Simulation summary

We ran r²SCAN on a vanadium-on-Mn substitution in manganese gallium germanide MnGaGe [P4/nmm] (1 in every 8 substituted) (remark: doubtful: it includes the strain energy of another functional's geometry) and found that its energy of substitution is -0.81 eV. We ran HSEsol on a Ni-on-Rh substitution in barium calcium rhodium oxide Ba$_{3}$CaRh$_{2}$O$_{9}$ [P$\bar{3}$m1] (1 in every 4 substituted) and found that its mean density of states in a window of roughly ±0.4 eV centred on E$_{F}$ is 0.106 states/eV per atom, its spin polarisation in the vicinity of the Fermi level is -99.97 %, its net spin magnetisation per cell is 7 μB and its highest spin magnetic moment among all atomic sites is 1.365 μB. When the (100) surface of Sc3SiN [P4/mbm] (9.1 Å film) is calculated with GGA-PBEsol, the theoretical bandgap energy is 0.00 eV. We ran TM on a (100) slab of MnP-type rhodium monoarsenide (film 8.4 angstroms in thickness) (remark: doubtful: it includes the strain energy of another functional's geometry) and found that its surface energy σ is 1.95 J/m^2. When an In-on-Nb substitution in palmierite-type Nb$_{2}$Ba$_{3}$O$_{8}$ (1 in every 4 substituted) is calculated with r²SCAN, the lattice constant a is 5.998 Å, the cell length c is 21.90 Å, the average of the 4 shortest interatomic distances from the doping site is 2.035 Å and the ΔV/V (per-atom volumes) is 0.378 %. We ran HSE06 on a neutral Mg interstitial in Ti6Rh7Al16 [Fm-3m] (29-atom cell) and found that its mean density of states in a window of roughly ±0.4 eV centred on E$_{F}$ is 0.344 states/eV per atom. When a (11$\bar{2}$0) slab of intermetallic AgCu$_{2}$ [P$\bar{3}$m1] (film 6.7 angstroms in thickness) is calculated with EAM (force field), the surface energy σ is 1.18 J/m^2. When ZnCd$_{3}$S$_{3}$Te [R3m] is calculated with GGA-PBEsol, the K$_{0}$ is 58 GPa. We ran GGA-PBEsol on the calcium cadmium niobium oxide CaCdNb$_{4}$O$_{12}$ [C2/m] (remark: doubtful: the cell and its end members may not have kept one structure) and found that its mixing enthalpy with respect to P$\bar{3}$1m CaNb$_{2}$O$_{6}$ and P$\bar{3}$1m CdNb$_{2}$O$_{6}$ is 1.251 meV per atom. When the niobium palladium germanide NbPdGe [Pnma] is calculated with HSEsol, the theoretical bandgap energy is 0.00 eV. When a Gd-on-Nb substitution in magnesium niobium oxide Mg$_{3}$Nb$_{6}$O$_{11}$ [P$\bar{3}$m1] (1 in every 12 substituted) is calculated with r²SCAN, the theoretical E$_{LUMO}$ − E$_{HOMO}$ is 0.000 eV. When a neutral vacancy on the In sublattice in strontium calcium indium germanide SrCa$_{2}$In$_{2}$Ge [Cmcm] (36-atom supercell) is calculated with HSE06, the mean density of states in a window of roughly ±0.4 eV centred on E$_{F}$ is 0.369 states/eV per atom. When a Cd-on-Mn substitution in intermetallic YMnCo$_{4}$ [F$\bar{4}$3m] (1 in every 4 substituted) is calculated with MS0 (remark: doubtful: it includes the strain energy of another functional's geometry), the energy of substitution is -0.91 eV. We ran r²SCAN on a Cd-on-Mg substitution (site 7 of 7) in intermetallic Mg$_{14}$ZrAl [Amm2] (doped with 1.79% cadmium) and found that its mean density of states in a window of roughly ±0.4 eV centred on E$_{F}$ is 0.455 states/eV per atom. We ran GGA-PBEsol on a Sb-on-W substitution in tantalum tungsten nitride Ta$_{2}$WN$_{3}$ [P3] (1 in every 6 substituted) (remark: doubtful) and found that its energy of substitution is 3.17 eV. When N substituting for S in TiPtSTe3 [P3m1] (1 in 4) is calculated with r²SCAN, the mean density of states in a window of roughly ±0.4 eV centred on E$_{F}$ is 0.312 states/eV per atom, the net spin magnetisation per cell is 0.000 μB and the highest spin magnetic moment among all atomic sites is 0.000 μB. When the (100) surface of HfGeTe [P4/nmm] (5.8 Å film) is calculated with SOGGA, the electron work function is 4.34 eV. We ran HSE06 on the calcium scandium molybdenum oxide CaSc$_{2}$MoO$_{6}$ [R3] (remark: doubtful: the cell's symmetry or starting geometry may have kept it from a lower structure) and found that its theoretical largest gap near E$_{F}$ is 2.373 eV and its theoretical E$_{LUMO}$ − E$_{HOMO}$ is 1.569 eV. When a neutral vacancy on the Ge sublattice (site 1 of 5) in SnGe$_{5}$Se$_{3}$Te$_{3}$ [Cm] (36-atom supercell) is calculated with r²SCAN, the average nearest-neighbor outward relaxation at the defect site is 0.059 Å and the maximum host-atom displacement is 0.438 Å. We ran BEEF-vdW on a neutral vacancy on the vanadium sublattice in W$_{2}$VCN$_{2}$ [P$\bar{6}$m2] (24-site supercell, all Δμ = 0 relative to the elemental phases) and found that its defect formation energy is 2.38 eV. We ran r²SCAN on a (100) slab of barium magnesium oxide BaMgO$_{2}$ [P4/nmm] (film 11.8 angstroms in thickness) and found that its theoretical bandgap energy is 3.26 eV. We ran r²SCAN on In$_{6}$AsP$_{5}$ [P31m] and found that its density is 4.858 g/cm^3, its average nearest-neighbor distance ⟨d$_{NN}$⟩ is 2.563 Å, its lattice constant a is 7.259 Å, its cell length c is 6.882 Å, its mean interatomic distance between phosphorus and its 4 nearest neighbouring atoms is 2.559 Å and its mean interatomic distance between arsenic and its 4 nearest neighbouring atoms is 2.631 Å. When the indium gallium aluminum antimonide In$_{4}$GaAlSb$_{6}$ [C2] is calculated with HSE06, the mean density of states in a window of roughly ±0.4 eV centred on E$_{F}$ is 0.344 states/eV per atom. When a Zn-on-Ga substitution (site 1 of 4) in Al$_{3}$Ga$_{4}$As$_{6}$Sb [R3m] (1 in every 12 substituted) is calculated with HSE06 (remark: doubtful), the theoretical largest gap near E$_{F}$ is 1.114 eV. We ran SOGGA on a Cu-on-Ni substitution in Ni$_{3}$Si (trinickel silicide) [Pm$\bar{3}$m] (1 in every 24 substituted) (remark: doubtful: it includes the strain energy of another functional's geometry) and found that its energy of substitution is 0.44 eV. When a nanosheet of titanium niobium selenide TiNbSe [P4/nmm] (1L) is calculated with LDA, the cleavage energy E$_{cl}$ is 0.38 J/m^2. We ran PET-OMat-S (machine-learned potential) on a neutral Ta vacancy in TaRu2Pt [P4/mmm] (32-atom cell, from the pure elements) and found that its defect formation energy is 4.58 eV. When At2BrCl5 [Cm] is calculated with rVV10, the K$_{0}$ is 15 GPa. When W$_{2}$Ta$_{2}$SSe$_{7}$ [Pm] is calculated with r²SCAN+rVV10+SOC, the mean density of states in a window of roughly ±0.4 eV centred on E$_{F}$ is 0.422 states/eV per atom. When the (010) surface of Cd4HgS4Se [Cm] (6.2 Å film) is calculated with AM05, the electron affinity χ is 3.91 eV. We ran GGA-PBEsol on La2Pd3Zn6 [P-62m] and found that its mean density of states in a window of roughly ±0.4 eV centred on E$_{F}$ is 0.494 states/eV per atom, its Voigt–Reuss–Hill shear modulus is 20.30 GPa, its E$_{VRH}$ is 56.43 GPa, its C$_{11}$ is 115.2 GPa, its C$_{12}$ is 71.87 GPa and its C$_{13}$ is 71.38 GPa. We ran optB86b-vdW on a Se-on-As substitution in Al$_{6}$N$_{5}$As [R3] (1 in every 4 substituted) and found that its theoretical largest gap near E$_{F}$ is 2.247 eV and its theoretical E$_{LUMO}$ − E$_{HOMO}$ is 0.000 eV.